Simulation summary

Crystal, Case, Method, Remark, Result
clean Ru(0001), "C atom (bonded to 3 H and C) of intact adsorbed butanal, adsorbate coverage of 0.99 per nm²", r²SCAN on r²SCAN+rVV10 geometries, -, Q_Bader of C (ground state) 0.02 e
InGaZnO4 (amorphous), "Zn atom (bonded to 5 O at 1.96 to 2.31 Å), quenched structure 1, no defects", LAK on r²SCAN geometries, such values missed their lab check; a learned potential made the glass, nuclear quadrupole coupling constant C_Q of ⁶⁷Zn -23.1 MHz
a-SiO2 slab with 4.1 surface OH per nm², "HfCl4 adsorbed on a full inhibitor layer of 2,2,6,6-tetramethyl-3,5-heptanedione (enol) (bound by Hthd + OH* → C11H19O2* + H2O; 1.4 per nm²), 10 Pa gas pressure, 1.45 nm² cell", transition-state theory on r²SCAN+rVV10, not checked against measurements; one patch of a glass that a learned potential made; the reference layer relaxed to a lower form; the slab has a lower form; with estimated vibrations, "log10 of the equilibrium site occupancy (fraction of sites) by the intact molecule at 250 °C, neglecting reactions -4.3"
baddeleyite-type HfO2, "C dopant on an O site (CO), charge +3, spin 1/2, on the O site with 3 Hf at a mean 2.08 Å, about C1 symmetry, nucleus: Hf with 6 O at 2.02 to 2.28 Å and 1 C at 2.45 Å, 2.45 Å from the atom with the most spin", DD-PBE0 on HSE06 geometries, -, Voronoi spin population of the atom 0.051 electrons